DFT results

When Si incorporated on the As sublattice (Si_As) (site 2 of 3) in AlGa2In3As6 in P-4m2 (1 in 12) is calculated with r2SCAN meta-GGA (remark: doubtful: it includes the strain energy of another functional's geometry), the substitutional energy is 1.68 eV. We ran DFT (PBEsol) on the AlScO3(11-20) surface in R3c (7.6 Å film) and found that its conduction band minimum below the vacuum level is 2.90 eV. We ran DFT (PBEsol) on O substituting for N (next to 2 Nb and 4 Ta) in Ta2NbN3 in Amm2 (1 in 15) and found that its substitutional energy is -0.58 eV. We ran DFT-LDA on ordered Ta0.25Nb0.75O2 in Cmmm and found that its mean density of states in a window of roughly ±0.4 eV centred on EF is 0.485 states/eV per atom. We ran DFT (PBEsol) on ordered Sn0.5Si0.5 in R3m and found that its D_calc is 4.562 g cm⁻³, its average nearest-neighbor distance is 2.525 angstrom, its length of lattice vector a is 4.189 angstrom, its c-axis length is 52.73 angstrom and its mean Si–neighbor distance (4 nearest neighbors) is 2.507 angstrom. When Al incorporated on the Zn sublattice (Al_Zn) in ZnPtZr2 in P4mm (25% Al) is calculated with DFT-LDA, the mean density of states in a window of roughly ±0.4 eV centred on EF is 0.598 states/eV per atom. When Au3Pt3W2 in P4mm is calculated with revPBE, the mean density of states in a window of roughly ±0.4 eV centred on EF is 1.385 states/eV per atom. When the neutral Y vacancy (V_Y) in LuYF6 in P2/m (32-atom cell) is calculated with DFT (PBEsol) (remark: doubtful: the moment doesn't fit the electron count, so bands are partly filled on this k-mesh), the net spin magnetic moment per cell is 2.839 μB and the max. atomic spin moment ms is 0.455 μB.